GGA-PBE run on NiSnSe (space group P213), -3% biaxial strain in the (111) plane finished: density of states within about 0.4 eV of the Fermi level = 0.348 states/eV per atom, energy relative to the unstrained cell = 17.89 meV/atom, mean in-plane stress, positive in tension = -5.252 GPa
GGA-PBEsol run on Nb4V2C3N3 (space group P3m1), (11-20)-plane biaxial strain: +2% finished: density of states within about 0.4 eV of the Fermi level = 0.526 states/eV per atom, energy relative to the unstrained cell = 13.26 meV/atom, mean in-plane stress, positive in tension = 9.932 GPa